Computed values

HfPtBi (I4mm), neutral Hf self-interstitial, vs. pure elements, 27 atoms/cell by r2SCAN (remark: doubtful: it includes the strain energy of another functional's geometry) => ΔEf 1.55 eV
Zr₂W₂C₃ (R3m), neutral C self-interstitial, 28 atoms/cell by LDA => N(E) within ~0.4 eV of EF 0.358 states/eV per atom
Hf₂ZrTi₃NiAl₂ (Pm) by SCAN (remark: doubtful: it includes the strain energy of another functional's geometry) => enthalpy of mixing ΔH_mix from the Amm2 end members Hf₃Ti₃NiAl₂ and Zr₃Ti₃NiAl₂ 3.902 meV atom⁻¹
InGa₄AlN₆ (P3m1), neutral In antisite on the Ga site (site 2 of 4), vs. pure elements, 36 atoms/cell by PBE => ΔEf 1.34 eV
Na₄Mg₂Se₃S (Fmm2) by PBEsol+D3(BJ) => me* 0.25 m0
BeZnO₂ (P3m1), Li dopant on a Be site, 1-in-9 replacement by PBE+D3(BJ) (remark: doubtful) => total spin moment ms of the cell 0.008 μ_B, largest local spin magnetic moment μ_spin 0.001 μ_B
ordered Mg₀.₅Zn₀.₅Se, (112̄0) surface slab, ~8 Å thick ({110} of the parent cubic lattice), outermost Se replaced by Te by HSE06+D3(BJ)-ATM => electron affinity χ 3.21 eV
CeCu2SiGe (I4mm), (100) surface, 4.1 Å film by r2SCAN (remark: doubtful: the cell isn't fully relaxed) => electron work function 3.77 eV
K₂NiF₄ (Fmmm), neutral K vacancy, 28 atoms/cell by PBEsol (remark: doubtful) => total spin moment ms of the cell 0.072 μ_B, largest local spin magnetic moment μ_spin 1.698 μ_B
SrCa3 (Pm-3m) by BLYP => N(E) within ~0.4 eV of EF 1.274 states/eV per atom
K₂TaNbO₆ (Fm3̄m), Ru dopant on a Ta site, 1-in-4 replacement by PBE => total spin moment ms of the cell 3.001 μ_B
wurtzite HgS (P6₃mc) by WC => formation energy per atom -0.31 eV per atom [lab value: HgS (P3121): formation enthalpy -58.2 kJ/mol, or -0.302 eV/atom (298 K, red form)]
ZnSnAsSb (R3m), (11-20) surface, 6.4 Å film by PBEsol => electron work function 4.89 eV
Fe₂SbAsS₂ (P2₁) by r2SCAN (remark: doubtful: it includes the strain energy of another functional's geometry) => formation energy per atom -0.29 eV per atom
Cu₂In₂S₃Se (C2) by PBEsol => lattice parameter along the a axis 12.47 Å, unit-cell parameter b 5.552 Å, unit-cell parameter c 5.547 Å, β angle of the conventional unit cell 116.3 degrees
Na₃LiC₂O₆ (Cm) by PBEsol => average volume per atom 11.5 A^3/atom
tetradymite-type Sb₂SeTe₂ (R3̄m), two-dimensional crystal, 2 ML by PBE+D3(BJ) => electron affinity χ 4.31 eV
AlZr (P6̄m2), W dopant on a Zr site, 1-in-18 replacement by PBE => substitutional energy 0.68 eV
Y₂HfB₆ (R3̄m) by r2SCAN => polycrystalline longitudinal sound velocity 8.066 km/s, transverse elastic wave velocity in the polycrystal 5.252 km/s, Debye characteristic temperature from elastic data 763.5 K
CuInF₄ (C2/m) by PBEsol => min. internuclear distance 1.931 Å
TiCuAl₃ (P3m1), (112̄0) face, 4.2 Å thick film by PBEsol => surface energy γ 1.41 J/m²
Pt2Mo-type VNi₂ (Immm), (010) face, 5.3 Å thick film by PBEsol => electron work function 4.15 eV
PtCoCuNi₅ (I2₁2₁2₁) by PET-OMat-S (machine-learned potential) => average volume per atom 11.6 A^3/atom
TaNb₆N₇ (P6̄m2) by r2SCAN => calculated highest occupied to lowest unoccupied eigenvalue gap 0.000 eV
TiNiSi₄ (R3̄m), (112̄0) face, 5.5 Å thick film by PBEsol => electron work function 4.68 eV
LuHf₂Zr (P6̄m2) by PBEsol => average volume per atom 22.9 A^3/atom
Pd (Fm-3m), Fe substituting for Pd, 1 in 27 by optB88-vdW (remark: doubtful: it includes the strain energy of another functional's geometry) => substitutional energy 0.97 eV
Ca4BiAs (I4mm) by PBEsol => lattice parameter along the a axis 4.652 Å, unit-cell parameter c 16.30 Å
Cu₄Ag₂GaSn (Amm2) by PBEsol => formation energy per atom 0.00 eV per atom
NaAu2 (Fd-3m) by PBE => N(E) within ~0.4 eV of EF 0.258 states/eV per atom
RhPt (P4/mmm), (110) face, 9.6 Å thick film by LDA => calculated VBM–CBM gap 0.00 eV
KAuF₄ (I4/mcm), neutral F self-interstitial, 24 atoms/cell by HSE06@PBE (remark: doubtful) => calculated largest eigenvalue gap in the neighborhood of the Fermi level 2.293 eV